Simulation summary

Calculations on tetragonal CuGa2Te4 [P-42m] with r2SCAN meta-GGA yield a bulk modulus of 38 GPa.

With MACE-MPA-0 (machine-learned potential), we obtain for tetragonal Zn4O3Te [I-42m] a bulk modulus of 87 GPa.

Calculations on monoclinic ZrTiSn2S8 [C2/m] with PET-OMAD-S (machine-learned potential) yield a bulk modulus of 39 GPa.

With PET-OMat-S (machine-learned potential), we obtain for cubic Co2MnGa [Pm-3m] a bulk modulus of 177 GPa.